Calculated properties

Crystal	Symmetry	System	Method	Remark	Result	expt.
OCl2	I4_1/amd	-	rVV10	-	volume 21 Å³ per atom	-
CsAlC2O6	R-3	-	hybrid DFT (HSE06)	-	calculated band gap 6.4 eV	-
TiIn	Pmma	-	TM	-	volume 19 Å³ per atom	-
ilmenite-type magnesium titanate	-	uniaxial [1-100] strain of -1.2%	r2SCAN+D3(BJ)	-	calculated smallest direct gap 4.053 eV	unstrained MgTiO3 (R-3): band gap = 3.7 eV (298 K)
Ru2IrZn6Pd3	Cmmm	-	PET-MAD-S 1.6 (machine-learned potential)	-	highest zone-centre vibration of the computed cell 230.3 cm⁻¹	-
CrGe2	P6_222	-	SevenNet-l3i5 (machine-learned potential)	-	elastic constant C44 50.78 GPa; Poisson's ratio (Hill average) 0.335; longitudinal speed of sound in a polycrystal 5.069 km/s; transverse speed of sound in a polycrystal 2.524 km/s; elastic Debye temperature 346.4 K	-
bismuth selenochloride (BiSeCl)	Pmmn	-	r2SCAN+rVV10+SOC	-	formation energy -0.6 eV per atom	-
K5H4F	R-3m	-	DFT-LDA	doubtful: it includes the strain energy of another functional's geometry	formation energy -0.8 eV per atom	-
kesterite silver zinc tin sulfide	-	-	HISS	-	volume 23 Å³ per atom	-
Ba2ZrPdO6	Fm-3m	-	DFT (PBEsol)	-	shear modulus (Hill average) 96.11 GPa; Young's modulus (Hill average) 242.0 GPa; elastic constant C11 330.1 GPa; elastic constant C12 85.93 GPa; elastic constant C44 81.84 GPa	-
Na2CdZn3AlGaO8	P1	-	hybrid DFT (HSE06)	doubtful	hole mass (harmonic mean over directions) 1.248 m_e	-
InAsO4	Cmcm	-	M05-2X	-	calculated band gap 7.2 eV	-
FeO4	I-42m	P = 6 GPa	HSE06+D3	doubtful: two programs disagree under rVV10	calculated smallest direct gap 1.744 eV	-
Ti2WRh3	P4/mmm	-	DFT-LDA	-	density of states within about 0.2 eV of the Fermi level 0.915 states/eV per atom	-
ZrNbSn2Sb2	P4mm	using the ZrNbGe2Sb2 cell parameters	hybrid DFT (HSE06)	-	calculated band gap 0.0 eV	-
PbSn3S4	Cmmm	-	PET-OMat-S (machine-learned potential)	-	volume 26 Å³ per atom	-
molybdenum dinitride (MoN2)	Fd-3m	-	DFT (PBEsol)	-	lowest optical phonon at the zone centre (negative if imaginary) 69.06 cm⁻¹	-
InO	I4/mmm	+2% biaxial strain in the (001) plane	MS2	-	energy relative to the unstrained cell 7.552 meV/atom; mean in-plane stress, positive in tension 3.524 GPa	-
AuAg	Pmmn	-	PET-OMAD-S (machine-learned potential)	-	bulk modulus 139 GPa	-
HfWGe2Si2	P4mm	-	hybrid DFT (HSE06)	doubtful: it includes the strain energy of another functional's geometry	formation energy -0.2 eV per atom	-
ordered CaS0.5Se0.5	P-4m2	-	QSGW	-	calculated smallest direct gap 5.439 eV	-
CaAg5Ga	I-4m2	-	BEEF-vdW	-	formation energy -0.2 eV per atom	-
ordered WSe1.5Te0.5	P-6m2	-	rVV10	-	elastic constant C33 54.95 GPa; elastic constant C44 14.95 GPa; Poisson's ratio (Hill average) 0.226	-
CdIn2PbO6	R3	-	DFT (PBEsol)	-	formation energy -1.3 eV per atom	-
K2YO6I	Fm-3m	biaxially strained by +3% in the (001) plane, cell otherwise fixed	HSE06+BSE	-	binding energy of the lowest direct exciton 1.302 eV; refractive index at 589 nm with excitons 1.944	-
HfPt2	I4/mmm	-	hybrid DFT (HSE06)	-	density of states within about 0.2 eV of the Fermi level 0.417 states/eV per atom; mean Fermi velocity 5.401 10⁵ m/s; shear modulus (Hill average) 57.99 GPa; Young's modulus (Hill average) 159.0 GPa; Poisson's ratio (Hill average) 0.371	-
LuPdSi	P63/mmc	-	PET-MAD-S 1.6 (machine-learned potential)	-	shear modulus (Hill average) 47.15 GPa; Young's modulus (Hill average) 122.5 GPa; elastic constant C11 227.8 GPa; elastic constant C12 102.5 GPa; elastic constant C13 84.11 GPa; elastic constant C33 83.05 GPa	-
vacancy-ordered double perovskite rubidium hexabromotellurate	Fm-3m	using the Cs2TeBr6 cell parameters	PBEsol+SOC	-	electron effective mass 0.48 electron masses	-
BaCa3O4	Pm-3m	-	r2SCAN+D3(BJ)-ATM	-	formation energy -3.0 eV per atom	-
PtAgCu2	I4/mmm	-	DFT (r2SCAN)	-	resistivity times mean free path, ρλ (in the basal plane) 12.31 10⁻¹⁶ Ω m²; resistivity times mean free path, ρλ (along c) 8.856 10⁻¹⁶ Ω m²	-
Mn2FePd	Pmm2	P = 4 GPa	r2SCAN+SOC	doubtful: the cells may be in different spin or electronic states, so their differences needn't come from the stated change	density of states within about 0.2 eV of the Fermi level 0.610 states/eV per atom	-
LaPb2	I4_1/amd	-	MACE-MPA-0 (machine-learned potential)	without LO-TO splitting	highest zone-center phonon 118 cm⁻¹	-